Simulation summary

We ran r2SCAN meta-GGA on an O atom (bonded to 4 In at 2.10 to 2.19 Å) in a-InGaZnO (In:Ga:Zn = 3:1:1) (sample 5, generated by quenching, no defect introduced) (remark: such values missed their lab check; a learned potential made the glass) and found that its ¹⁷O quadrupolar coupling constant C_Q is -1.34 MHz and its quadrupolar asymmetry parameter η<sub>Q</sub> is 0.63. We ran r2SCAN meta-GGA on Al<sub>Hf</sub>–Ti<sub>Hf</sub> in HfZrO<sub>4</sub> (space group Pc, no. 7) (chemically ordered alloy, most stable configuration at every charge state) (remark: not checked against measurements) and found that its relaxation volume (charge state -2, electron reservoir at the VBM) is -0.2 Å^3 and its relaxation volume ΔV<sub>rel</sub> of the -2 charge state, Fermi energy at the conduction band edge is -4.3 Å^3. When the point defect Ir<sub>i</sub> in zinc-blende GaAs (lowest-energy configuration for each charge state) is calculated with HSE06 hybrid DFT, the lowest principal elastic dipole moment at charge 0 (positive sign: defect expands the lattice) is 5.6 eV, the P<sub>2</sub> (q = 0), elastic dipole tensor eigenvalue with P<sub>1</sub> ≤ P<sub>2</sub> ≤ P<sub>3</sub> (positive for expansion) is 7.3 eV and the maximum eigenvalue of the elastic dipole tensor P<sub>ij</sub> for q = 0 (positive = expansive) is 11.6 eV. We ran PBEsol ΔSCF on r²SCAN+rVV10 geometries on a C atom (bonded to H and 2 O) of intact adsorbed HCOOH on fluorinated anatase TiO<sub>2</sub>(101) slab with F densities of 5.2 nm⁻² (terminal) and 5.2 nm⁻² (bridging) (θ = 0.86 nm⁻²) (remark: its lab check passed, but had no case like this; less sure, as electrons probably drifted into a level that the hole pulls down) and found that its C 1s core-level binding energy (CLBE, from the surface's pre-adsorption vacuum level, aligned to one measured peak) is 295.73 eV. When Re diffusion by exchange with a vacancy in RuTi (space group Pm-3m, no. 221) (Ru-substitutional, in a pair with V_Ru, rich limits at Δμ<sub>i</sub> = 0 or zero vacancy formation energy, whichever is reached first, without other compounds) is calculated with r2SCAN meta-GGA (remark: this method missed its lab check; diffusion in real samples may be far faster), the activation energy for diffusion including vacancy formation in the ruthenium-rich limit is 7.71 eV and the activation energy for diffusion including vacancy formation in the titanium-rich limit is 6.01 eV. When an F atom (bonded to Pt of the surface) of adsorbed atomic F on bare Pt(111) (coverage 0.94 per nm²) is calculated with r²SCAN ΔSCF on r²SCAN+rVV10 geometries (remark: not checked against measurements), the F 1s binding energy shift relative to F bonded to H in gas-phase HF (work function of the adsorbate-free surface added) is -7.18 eV, the F 1s BE shift, initial-state part (adsorbate-free surface WF added, reference: F bonded to H in gas-phase HF) is -1.16 eV and the electronic relaxation part of the work-function-corrected fluorine 1s XPS shift vs. F attached to H in HF vapour (Φ of the adsorbate-free surface added) is -6.02 eV. We ran DD-r²SCAN on Ga<sub>Ge</sub>–Va<sub>Ge</sub> in Ge-I (lowest-energy configuration for each charge state) and found that its lowest principal elastic dipole moment at charge 0 (positive sign: defect expands the lattice) is -9.7 eV, its P<sub>2</sub> (q = 0), elastic dipole tensor eigenvalue with P<sub>1</sub> ≤ P<sub>2</sub> ≤ P<sub>3</sub> (positive for expansion) is -4.9 eV and its maximum eigenvalue of the elastic dipole tensor P<sub>ij</sub> for q = 0 (positive = expansive) is -1.5 eV. We ran r²SCAN on PBEsol geometries on Ge randomly substituted for Al in Al (space group Fm-3m, no. 225) (defect-to-lattice-site ratio 5.8:100) and found that its g(E<sub>F</sub>), electronic density of states per atom at the Fermi level is 0.38 states/(eV atom). When the point defect Br<sub>O</sub> in B-Ta<sub>2</sub>O<sub>5</sub> (Wyckoff 4e, CN = 2 (Ta), ⟨d⟩ = 1.91 Å, μ = μ(pure element) for each species) is calculated with HSE06 hybrid DFT (remark: an unsure finite-size correction; not checked against measurements), the formation energy at the VBM for charge state +7 is -5.87 eV. When In-substituted ZnTe (F-43m, 3.12% In occupancy on the Zn site, 5.6×10²⁰ cm⁻³) (periodically repeated neutral impurity, at the pure host's r2SCAN+rVV10 lattice constants, SOC not included) is calculated with r2SCAN meta-GGA (remark: not checked against measurements; its carriers are neither clearly free nor bound), the CBM-referenced L-valley energy of the dopant-free host is 0.355 eV. When an O vacancy near the interface of Al2O3 on In-terminated InAs(001) (3.2 Å into the amorphous Al2O3 from interface 2, the lower cation-terminated (001) face of InAs against Al2O3, at a site bonded to 3 Al) is calculated with HSE06 hybrid DFT (remark: one site in one model; one charge is only metastable; includes a wider rearrangement of the stack; a nearby site is lower; a lower state of another sort isn't counted; a lower structure may be missing; this method missed its lab check; includes rebonding), the offset ΔQ of the potential energy minima in the configuration coordinate diagram, +2/+1 is 20.6 amu^½ Å. We ran r2SCAN meta-GGA on Ti lattice diffusion in face-centred cubic Rh (remark: this method missed its lab check) and found that its migration energy of the substitutional titanium–rhodium vacancy complex is 2.00 eV.